crystal & system & theory & remark & shift of the electron barrier (positive if the effective work function rises) [eV] \\
\hline
O on N's site in a stack of amorphous HfO2 between TiN(001) electrodes & in the electrode's outer plane at interface 1, at a site bonded to 5 Ti, 8.6×10¹³ per cm² & LAK & one site in one model; only its sign was checked against measurements & -0.04 \\